Calculated properties

beta-K2SO4-type Cs2SeO4 (Pnma, No. 62) was studied in r2SCAN shifted to the HSE06 gap, where its refractive index along the a axis at 589 nm equals 1.66, its refractive index for 589 nm light polarised parallel to the b-axis equals 1.65 and its refractive index at 589 nm for light polarized along c equals 1.65. In the lab, it shows a refractive index of 1.595 and a refractive index of 1.59 (at 589 nm).

C24H12B2N4S4 (P-1, No. 2) was studied in r2SCAN+rVV10 shifted to the HSE06 gap, where its n (λ = 589 nm, E at 26° to b) equals 3.87, its refractive index (589 nm, nearly ⊥ ab plane) equals 1.59 and its index of refraction at 589 nm along a principal axis tilted 20° from a equals 2.23.

Within r2SCAN+rVV10 shifted to the HSE06 gap, C26H18N4 (P-1, No. 2) is found to have an index of refraction at 589 nm along a principal axis tilted 22° from a of 1.63, a refractive index (589 nm, 51° from c) of 2.42 and a refractive index (589 nm, 40° from c) of 3.33.

Within r2SCAN shifted to the HSE06 gap, TlEu(SO4)2 (P2/c, No. 13) is found to have a refractive index (589 nm, 22° from c) of 1.71, a refractive index for 589 nm light polarised parallel to the b-axis of 1.82 and an index of refraction at 589 nm along a principal axis tilted 17° from a of 1.87.

Within r2SCAN+rVV10 shifted to the HSE06 gap, SrCaPCl (P3m1, No. 156) is found to have a no(589 nm) of 2.36 and a refractive index at 589 nm for light polarized along c of 2.24.

Within r2SCAN+rVV10 shifted to the HSE06 gap, TlSrSCl (R3m) is found to have a no(589 nm) of 2.24 and a refractive index at 589 nm for light polarized along c of 2.22.

Within r2SCAN shifted to the HSE06 gap, β-GaAlO3 is found to have a refractive index n at 589 nm for polarisation normal to (100) of 1.78, a refractive index for 589 nm light polarised parallel to the b-axis of 1.78 and a refractive index at 589 nm for light polarized along c of 1.81.

Within r2SCAN+U shifted to the HSE06 gap, UZr2F11 (Ibam, No. 72) is found to have a refractive index along the a axis at 589 nm of 1.75, a refractive index for 589 nm light polarised parallel to the b-axis of 1.89 and a refractive index at 589 nm for light polarized along c of 1.73.

Within r2SCAN+rVV10 shifted to the HSE06 gap, RbLiPuS3 (Cmcm, No. 63) is found to have a refractive index along the a axis at 589 nm of 3.34, a refractive index for 589 nm light polarised parallel to the b-axis of 2.22 and a refractive index at 589 nm for light polarized along c of 3.22.

Within r2SCAN+rVV10 shifted to the HSE06 gap, C17H11LaO11 (P-1) is found to have a n (λ = 589 nm, E at 46° to b) of 1.58, a refractive index (589 nm, 33° from c) of 1.96 and an index of refraction at 589 nm along a principal axis tilted 33° from a of 1.98.

SrYAuTe3 (P2_1/m, No. 11) was studied in r2SCAN+rVV10 shifted to the HSE06 gap, where its refractive index for 589 nm light polarised parallel to the b-axis equals 3.34, its refractive index (589 nm, nearly ⊥ ab plane) equals 3.42 and its index of refraction at 589 nm along a principal axis tilted 6° from a equals 3.55.

KFeRhCl6 (P312, No. 149) was studied in r2SCAN+U+rVV10 shifted to the HSE06 gap, where its no(589 nm) equals 2.02 and its refractive index at 589 nm for light polarized along c equals 1.93.

Within r2SCAN+rVV10 shifted to the HSE06 gap, Na3IrCl7 (Cm, No. 8) is found to have a refractive index (589 nm, 31° from c) of 1.82, a refractive index for 589 nm light polarised parallel to the b-axis of 2.10 and an index of refraction at 589 nm along a principal axis tilted 37° from a of 2.60.

Na4MnSbO6 (P1) was studied in r2SCAN+U shifted to the HSE06 gap, where its refractive index (589 nm, 41° from c) equals 1.76, its refractive index (589 nm, 54° from c) equals 1.87 and its n (λ = 589 nm, E at 27° to b) equals 1.95.

Within r2SCAN+rVV10 shifted to the HSE06 gap, Sr6N3HI2 (P-3m1, No. 164) is found to have a no(589 nm) of 2.34 and a refractive index at 589 nm for light polarized along c of 2.43.

MgCdTe2 (P-4m2) was studied in r2SCAN+rVV10 shifted to the HSE06 gap, where its no(589 nm) equals 2.69 and its refractive index at 589 nm for light polarized along c equals 2.68.

Ba2MgBiAs (Cmc2_1, No. 36) was studied in r2SCAN+rVV10 shifted to the HSE06 gap, where its refractive index along the a axis at 589 nm equals 3.48, its refractive index for 589 nm light polarised parallel to the b-axis equals 4.02 and its refractive index at 589 nm for light polarized along c equals 4.18.

Within r2SCAN+rVV10 shifted to the HSE06 gap, KHC4O4F2 (Pbcm, No. 57) is found to have a refractive index along the a axis at 589 nm of 1.56, a refractive index for 589 nm light polarised parallel to the b-axis of 1.51 and a refractive index at 589 nm for light polarized along c of 1.94.

Within r2SCAN+rVV10 shifted to the HSE06 gap, AlAs3S5Cl4 (P2_1/m, No. 11) is found to have an index of refraction at 589 nm along a principal axis tilted 35° from a of 2.17, a refractive index for 589 nm light polarised parallel to the b-axis of 2.22 and a refractive index (589 nm, 21° from c) of 2.34.

N3S3F3 (R-3, No. 148) was studied in r2SCAN+rVV10 shifted to the HSE06 gap, where its no(589 nm) equals 1.87 and its refractive index at 589 nm for light polarized along c equals 1.73.

Ac2WN4 (C2/m, No. 12) was studied in r2SCAN shifted to the HSE06 gap, where its refractive index (589 nm, nearly ⊥ ab plane) equals 2.61, its refractive index for 589 nm light polarised parallel to the b-axis equals 2.65 and its index of refraction at 589 nm along a principal axis tilted 9° from a equals 2.71.

Within r2SCAN+rVV10 shifted to the HSE06 gap, C22H18CuEr2N2O18 (P-1, No. 2) is found to have a refractive index (589 nm, 39° from c) of 1.56, a n (λ = 589 nm, E at 14° to b) of 1.73 and an index of refraction at 589 nm along a principal axis tilted 47° from a of 1.80.

Within r2SCAN+U shifted to the HSE06 gap, MgCo2F6 (R3) is found to have a no(589 nm) of 1.48 and a refractive index at 589 nm for light polarized along c of 1.47.

RbGeIO6 (P312, No. 149) was studied in r2SCAN shifted to the HSE06 gap, where its no(589 nm) equals 1.76 and its refractive index at 589 nm for light polarized along c equals 1.70.